* amorphous multicomponent oxide with In, Ga and Zn cations in a mole ratio of 2:3:1, In atom (neighbours O at 2.09, 2.11, 2.16, 2.16 and 2.44 Å; nearest metal Ga at 3.24 Å; 2.3 Å from the defect) at an O vacancy with one H 3.4 Å away (charge 0; as H on metal; the missing O was bonded to 2 In and 2 Ga; the metals nearest to the vacant site are In at 2.2 Å, In at 2.3 Å, Zn at 2.4 Å, In at 2.7 Å and Ga at 3.2 Å): r²SCAN (remark: not checked against measurements; a learned potential made the glass; this method's Ga and In couplings were 30 to 70% too small in two measured radicals; the isotropic part lacks core polarization; this form is never the stable one in HSE06) ¹¹⁵In hyperfine tensor average (A$_{xx}$ + A$_{yy}$ + A$_{zz}$)/3 1495 MHz, ¹¹⁵In HFCC (smallest-magnitude principal component) 1471 MHz, A$_{mid}$(¹¹⁵In) (hyperfine principal value of intermediate magnitude) 1474 MHz, ¹¹⁵In hyperfine interaction along the principal axis of strongest coupling 1539 MHz
* non-crystalline InGaZnO$_4$ formed by cooling at 3 kelvin per picosecond, In atom (neighbours O at 2.10, 2.13, 2.18, 2.23 and 2.39 Å; nearest metal In at 3.17 Å; 2.09 Å from the defect) at an O vacancy holding one H (charge 0; as H on metal; the missing O was bonded to 2 In and 1 Zn; nearest metals In at 1.9 Å, In at 2.1 Å, Zn at 2.1 Å, Ga at 3.3 Å and Zn at 3.4 Å): LAK on r2SCAN geometries (remark: not checked against measurements; a learned potential made the glass; it may ionize in a larger cell; the isotropic part lacks core polarization; this form is never the stable one in HSE06) ¹¹⁵In hyperfine tensor average (A$_{xx}$ + A$_{yy}$ + A$_{zz}$)/3 1487 MHz, ¹¹⁵In HFCC (smallest-magnitude principal component) 1452 MHz, A$_{mid}$(¹¹⁵In) (hyperfine principal value of intermediate magnitude) 1455 MHz, ¹¹⁵In hyperfine interaction along the principal axis of strongest coupling 1553 MHz
* amorphous InZnO_x (In/Zn = 2/1), In atom (neighbours O at 2.05, 2.14, 2.15 and 2.22 Å; nearest metal Zn at 2.91 Å; 2.17 Å from the defect) with the most spin in its sphere at an O vacancy with one H 3.1 Å away (charge 0; as H on metal; the missing O was bonded to 3 In and 1 Zn; the metals nearest to the vacant site are In at 1.8 Å, In at 2.2 Å, In at 2.2 Å, In at 3.4 Å and In at 3.5 Å): r²SCAN (remark: not checked against measurements; a learned potential made the glass; the structure isn't a minimum in HSE06; this method's Ga and In couplings were 30 to 70% too small in two measured radicals; the isotropic part lacks core polarization; this form is never the stable one in HSE06) ¹¹⁵In hyperfine tensor average (A$_{xx}$ + A$_{yy}$ + A$_{zz}$)/3 943 MHz, ¹¹⁵In HFCC (smallest-magnitude principal component) 870 MHz, A$_{mid}$(¹¹⁵In) (hyperfine principal value of intermediate magnitude) 872 MHz, ¹¹⁵In hyperfine interaction along the principal axis of strongest coupling 1088 MHz
* amorphous multicomponent oxide with In, Ga and Zn cations in a mole ratio of 5:1:3, In atom (neighbours O at 2.15, 2.16, 2.16, 2.19 and 2.21 Å; nearest metal In at 3.25 Å; 4.23 Å from the defect) at an O vacancy holding one H (charge 0; as H on metal; the missing O was bonded to 2 In and 2 Zn; nearest metals Zn at 2.0 Å, In at 2.1 Å, In at 2.1 Å, Zn at 3.2 Å and Zn at 3.5 Å): LAK on r2SCAN geometries (remark: not checked against measurements; a learned potential made the glass; it may ionize in a larger cell; the isotropic part lacks core polarization; this form is never the stable one in HSE06) ¹¹⁵In hyperfine tensor average (A$_{xx}$ + A$_{yy}$ + A$_{zz}$)/3 37.4 MHz, ¹¹⁵In HFCC (smallest-magnitude principal component) 37.1 MHz, A$_{mid}$(¹¹⁵In) (hyperfine principal value of intermediate magnitude) 37.2 MHz, ¹¹⁵In hyperfine interaction along the principal axis of strongest coupling 37.8 MHz
* amorphous multicomponent oxide with In, Ga and Zn cations in a mole ratio of 10:1:1, In atom (neighbours O at 2.08, 2.15, 2.22, 2.24 and 2.62 Å; nearest metal In at 3.13 Å; 3.65 Å from the defect) with the most spin in its sphere at an O vacancy (charge +1; the missing O was bonded to 3 In; nearest metals In at 2.2 Å, In at 2.3 Å, In at 2.8 Å, Zn at 3.6 Å and In at 3.7 Å): LAK on r2SCAN geometries (remark: not checked against measurements; a learned potential made the glass; it may ionize in a larger cell; the isotropic part lacks core polarization; this form is never the stable one in HSE06) ¹¹⁵In hyperfine tensor average (A$_{xx}$ + A$_{yy}$ + A$_{zz}$)/3 2865 MHz, ¹¹⁵In HFCC (smallest-magnitude principal component) 2801 MHz, A$_{mid}$(¹¹⁵In) (hyperfine principal value of intermediate magnitude) 2805 MHz, ¹¹⁵In hyperfine interaction along the principal axis of strongest coupling 2989 MHz
* non-crystalline In$_2$O$_3$, In atom (neighbours O at 2.05, 2.08, 2.12 and 2.33 Å; nearest metal In at 3.26 Å; 2.1 Å from the defect) with the most spin in its sphere at an O vacancy with one H 3.3 Å away (charge 0; as H on metal; the missing O was bonded to 3 In; the metals nearest to the vacant site are In at 1.6 Å, In at 2.1 Å, In at 2.4 Å, In at 3.1 Å and In at 3.8 Å): LAK on r2SCAN geometries (remark: not checked against measurements; a learned potential made the glass; the isotropic part lacks core polarization; this form is never the stable one in HSE06) ¹¹⁵In hyperfine tensor average (A$_{xx}$ + A$_{yy}$ + A$_{zz}$)/3 1568 MHz, ¹¹⁵In HFCC (smallest-magnitude principal component) 1500 MHz, A$_{mid}$(¹¹⁵In) (hyperfine principal value of intermediate magnitude) 1502 MHz, ¹¹⁵In hyperfine interaction along the principal axis of strongest coupling 1703 MHz
* amorphous InZnO_x (In/Zn = 5/1), In atom (neighbours O at 2.02, 2.05, 2.10 and 2.13 Å; H at 2.25 Å; nearest metal Zn at 2.97 Å; 2.25 Å from the defect) at an O vacancy with one H 2.5 Å away (charge 0; as H on metal; the missing O was bonded to 3 In and 1 Zn; the metals nearest to the vacant site are In at 2.0 Å, In at 2.4 Å, In at 2.5 Å, In at 2.5 Å and Zn at 3.7 Å): r²SCAN (remark: not checked against measurements; a learned potential made the glass; it may ionize in a larger cell; this method's Ga and In couplings were 30 to 70% too small in two measured radicals; the isotropic part lacks core polarization; this form is never the stable one in HSE06) ¹¹⁵In hyperfine tensor average (A$_{xx}$ + A$_{yy}$ + A$_{zz}$)/3 62.5 MHz, ¹¹⁵In HFCC (smallest-magnitude principal component) 56.9 MHz, A$_{mid}$(¹¹⁵In) (hyperfine principal value of intermediate magnitude) 57.2 MHz, ¹¹⁵In hyperfine interaction along the principal axis of strongest coupling 73.5 MHz
* amorphous multicomponent oxide with In, Ga and Zn cations in a mole ratio of 2:1:1, In atom (neighbours O at 2.09, 2.11, 2.16 and 2.28 Å; nearest metal Ga at 2.81 Å; 3.17 Å from the defect) with the most spin in its sphere at an O vacancy (charge +1; the missing O was bonded to 2 In, 1 Ga and 1 Zn; nearest metals Ga at 2.2 Å, Zn at 2.2 Å, In at 2.4 Å, In at 2.7 Å and In at 3.2 Å): r²SCAN (remark: not checked against measurements; a learned potential made the glass; this method's Ga and In couplings were 30 to 70% too small in two measured radicals; the isotropic part lacks core polarization; this form is never the stable one in HSE06) ¹¹⁵In hyperfine tensor average (A$_{xx}$ + A$_{yy}$ + A$_{zz}$)/3 3779 MHz, ¹¹⁵In HFCC (smallest-magnitude principal component) 3701 MHz, A$_{mid}$(¹¹⁵In) (hyperfine principal value of intermediate magnitude) 3706 MHz, ¹¹⁵In hyperfine interaction along the principal axis of strongest coupling 3928 MHz
* amorphous In-Ga-Zn oxide (In:Ga:Zn = 2:1:2), In atom (neighbours O at 2.07, 2.10, 2.12 and 2.20 Å; nearest metal In at 3.13 Å; 2.05 Å from the defect) with the most spin in its sphere at an O vacancy with one H 3.6 Å away (charge 0; as H on metal; the missing O was bonded to 1 In, 1 Ga and 1 Zn; the metals nearest to the vacant site are In at 1.9 Å, In at 2.0 Å, In at 2.1 Å, In at 3.3 Å and In at 3.8 Å): HSE06 on r2SCAN geometries (remark: not checked against measurements; a learned potential made the glass; this method's Ga and In couplings were 30 to 70% too small in two measured radicals; the isotropic part lacks core polarization; this form is never the stable one in HSE06) ¹¹⁵In hyperfine tensor average (A$_{xx}$ + A$_{yy}$ + A$_{zz}$)/3 2023 MHz, ¹¹⁵In HFCC (smallest-magnitude principal component) 1967 MHz, A$_{mid}$(¹¹⁵In) (hyperfine principal value of intermediate magnitude) 1970 MHz, ¹¹⁵In hyperfine interaction along the principal axis of strongest coupling 2133 MHz
* amorphous InGaO_x (In/Ga = 1/1), In atom (neighbours O at 2.09, 2.11, 2.11 and 2.14 Å; H at 1.99 Å; nearest metal In at 3.14 Å; 1.99 Å from the defect) at an O vacancy holding one H (charge 0; as H on metal; the missing O was bonded to 1 In and 2 Ga; nearest metals In at 2.1 Å, Ga at 2.1 Å, Ga at 2.2 Å, Ga at 3.1 Å and In at 3.4 Å): LAK on r2SCAN geometries (remark: not checked against measurements; a learned potential made the glass; the isotropic part lacks core polarization; this form is never the stable one in HSE06) ¹¹⁵In hyperfine tensor average (A$_{xx}$ + A$_{yy}$ + A$_{zz}$)/3 63.0 MHz, ¹¹⁵In HFCC (smallest-magnitude principal component) 56.0 MHz, A$_{mid}$(¹¹⁵In) (hyperfine principal value of intermediate magnitude) 57.0 MHz, ¹¹⁵In hyperfine interaction along the principal axis of strongest coupling 76.0 MHz
* amorphous multicomponent oxide with In, Ga and Zn cations in a mole ratio of 4:1:1, In atom (neighbours O at 2.07, 2.08, 2.16, 2.18, 2.51 and 2.60 Å; nearest metal Zn at 3.01 Å; 6.13 Å from the defect) at an O vacancy holding one H (charge 0; as H on metal; the missing O was bonded to 3 In; nearest metals In at 1.9 Å, In at 2.3 Å, In at 2.8 Å, In at 3.1 Å and Ga at 3.1 Å): HSE06 on r2SCAN geometries (remark: not checked against measurements; a learned potential made the glass; the structure isn't a minimum in HSE06; this method's Ga and In couplings were 30 to 70% too small in two measured radicals; the isotropic part lacks core polarization; this form is never the stable one in HSE06) ¹¹⁵In hyperfine tensor average (A$_{xx}$ + A$_{yy}$ + A$_{zz}$)/3 75.9 MHz, ¹¹⁵In HFCC (smallest-magnitude principal component) 73.7 MHz, A$_{mid}$(¹¹⁵In) (hyperfine principal value of intermediate magnitude) 73.9 MHz, ¹¹⁵In hyperfine interaction along the principal axis of strongest coupling 79.9 MHz
* amorphous multicomponent oxide with In, Ga and Zn cations in a mole ratio of 1:1:2, In atom (neighbours O at 2.04, 2.06, 2.06 and 2.11 Å; nearest metal Zn at 2.91 Å; 5.27 Å from the defect) at an O vacancy with one H 4.3 Å away (charge 0; as H on metal; the missing O was bonded to 2 In and 2 Zn; the metals nearest to the vacant site are Zn at 1.9 Å, In at 2.1 Å, Zn at 2.2 Å, Zn at 2.6 Å and Zn at 3.2 Å): LAK on r2SCAN geometries (remark: not checked against measurements; a learned potential made the glass; it may ionize in a larger cell; the isotropic part lacks core polarization; this form is never the stable one in HSE06) ¹¹⁵In hyperfine tensor average (A$_{xx}$ + A$_{yy}$ + A$_{zz}$)/3 71.9 MHz, ¹¹⁵In HFCC (smallest-magnitude principal component) 70.7 MHz, A$_{mid}$(¹¹⁵In) (hyperfine principal value of intermediate magnitude) 71.1 MHz, ¹¹⁵In hyperfine interaction along the principal axis of strongest coupling 73.7 MHz
* amorphous multicomponent oxide with In, Ga and Zn cations in a mole ratio of 3:1:1, In atom (neighbours O at 2.11, 2.16, 2.17, 2.17, 2.22 and 2.35 Å; nearest metal Zn at 2.95 Å; 3.39 Å from the defect) at an O vacancy with one H 2.4 Å away (charge 0; as H on metal; the missing O was bonded to 3 In and 1 Ga; the metals nearest to the vacant site are Ga at 1.6 Å, In at 2.3 Å, In at 2.5 Å, In at 3.6 Å and Ga at 3.8 Å): r²SCAN (remark: not checked against measurements; a learned potential made the glass; it may ionize in a larger cell; this method's Ga and In couplings were 30 to 70% too small in two measured radicals; the isotropic part lacks core polarization; this form is never the stable one in HSE06) ¹¹⁵In hyperfine tensor average (A$_{xx}$ + A$_{yy}$ + A$_{zz}$)/3 114 MHz, ¹¹⁵In HFCC (smallest-magnitude principal component) 109 MHz, A$_{mid}$(¹¹⁵In) (hyperfine principal value of intermediate magnitude) 110 MHz, ¹¹⁵In hyperfine interaction along the principal axis of strongest coupling 124 MHz